{"formula": "interstitial C near the interface of SiO2 on the polar faces of 4H-SiC (model 3)", "case": "4.9 Å into the amorphous SiO2 from interface 1, the Si face, (0001), of 4H-SiC against SiO2, bonded to 1 O + 1 Si at charge +2, bonded to 1 O + 2 Si at charge -1", "xc": "HSE06 hybrid DFT", "remark": "one site in one model; the defect moves or rebonds away from this site; its depth differs with its charge", "net spin magnetic moment in charge state +2 [Bohr magnetons]": 0.00, "nearest-neighbour distance of the C atom (C–O), q = +2 [angstrom]": 1.109, "IAO-based partial atomic charge on C at total charge +2 [e]": 0.28}
{"formula": "Ta(CH3)(NH3)Cl2* → Ta(CH3)Cl2* + NH3* on the N-terminated ε-TaN(10-11) surface", "xc": "harmonic transition-state theory on rev-vdW-DF2", "remark": "this method missed its lab check on barriers; no saddle was found on the path", "log10 of the rate constant of the forward reaction in s⁻¹ at 200 °C": 7.8, "log10 of the rate constant of the forward reaction in s⁻¹ at 300 °C": 8.9, "log10 of the rate constant of the forward reaction in s⁻¹ at 400 °C": 9.6, "log10 of the reverse rate constant in s⁻¹ at 300 °C, per site at unit coverages": 3.0}